DFT-PBEsol gives Hg substituting for In in Ag5InSn [C2/c] (1 in 4) a substitution energy of 0.16 eV. DFT (r2SCAN) predicts that Ta_Nb in Hf2Nb2VC5 [R-3m, rhombohedral] (on 1 of 8 sublattice sites) (remark: doubtful: the cells may differ in a second way, such as a distortion that only some of them made, so their differences needn't come from the stated change) has a substitution energy of -0.27 eV. PET-MAD-S 1.6 (machine-learned potential) predicts that Y4C2Te [R-3m, rhombohedral] has a bulk modulus of 62 GPa. hybrid DFT (HSE06) gives delta-Pd2Al3(10-10) surface (thickness t = 18.2 Å) a density of states within about 0.2 eV of the Fermi level of 0.222 states/eV per atom. hybrid DFT (HSE06) gives 1T-TiTe2 [P-3m1] a density of states within about 0.4 eV of the Fermi level of 0.317 states/eV per atom. DFT (r2SCAN) gives the (110) surface of HoVO4 [I41/amd] (5.0 Å film) an ionization energy of 7.48 eV. DFT-PBEsol gives BaMgSe2O8 [R-3, rhombohedral] a mean electronic relative permittivity of 3.172, a long-wavelength refractive index (mean over directions) of 1.781 and a birefringence (extraordinary less ordinary index) of -0.062. HISS predicts that the (100) surface of TiMo [Pmmn] (8.9 Å film) (remark: doubtful: it includes the strain energy of another functional's geometry) has a surface energy of 2.63 J/m2. HISS predicts that La2Y2BiSb [Imma, orthorhombic] has a volume of 31.9 Å³/atom. PET-OMat-S (machine-learned potential) predicts that PtPd3Ag2 [P21/m, monoclinic] has a volume of 16.1 Å³/atom. r²SCAN+D3(BJ)-ATM gives neutral V_Mg (next to 4 Te) in Mg4STe3 [Pmm2, orthorhombic] (32-atom host supercell) a calculated widest gap near the Fermi level of 1.819 eV and a calculated gap between filled and empty levels of 0.000 eV. r²SCAN+D3(BJ) gives neutral V_Pd in PdHF6 [C2/m, monoclinic] (32-atom host supercell) a density of states within about 0.4 eV of the Fermi level of 0.842 states/eV per atom. SevenNet-l3i5 (machine-learned potential) predicts that YPd2Cu [Fmmm] has a volume of 17.6 Å³/atom. DFT (r2SCAN) predicts that ScIn2GaAl3N7 [Cm] has an energy of formation of -1.05 eV/atom. DFT (r2SCAN) predicts that neutral V_In (site 1 of 7) in In7PAs4Sb2 [R3m, rhombohedral] (supercell size: 42 atoms, reference: pure elements) has a defect formation energy of 3.83 eV. HISS predicts that Pt2Bi3Te [P-3] has a density of states within about 0.4 eV of the Fermi level of 0.362 states/eV per atom.